With MACE-MPA-0 (machine-learned potential), we obtain for Li3Br2I in I4/mmm, #139 a Hill-averaged shear modulus G_H of 13.33 GPa, an E_Hill of 33.10 GPa, an elastic modulus C11 of 41.81 GPa, an elastic modulus C12 of 6.72 GPa, an elastic modulus C13 of 15.39 GPa and an elastic modulus C33 of 33.98 GPa.